Computed values

Crystal  Space group  Method  Result
Cu3Si  Cmmm  DFT (r2SCAN)  lattice parameter a 5.091 Å; volumetric mass density 7.764 g/cm3; mean distance to the closest neighbouring atom 2.517 Å
hexagonal Pd6Ge2Si  P-6  DFT-PBEsol  lattice parameter a 6.599 Å; c 3.458 Å; volumetric mass density 10.34 g/cm3; mean distance to the closest neighbouring atom 2.479 Å